- FeNiB2 (Pmn2_1): GGA-PBEsol (remark: doubtful) density of states N(E) averaged over approximately EF ± 0.2 eV 0.323 states/eV per atom